According to r²SCAN, the (010) facet of monoclinic Mg3SeS2 in Cc has an ionization potential (semilocal DFT) of 6.75 eV and a semi-local DFT electron affinity (EA) of 3.01 eV.
At the r²SCAN level, the (010) facet of orthorhombic NaTaO3 in Pnma (against: water) shows an ionization potential (semilocal DFT) of 5.98 eV and a semi-local DFT electron affinity (EA) of 2.75 eV.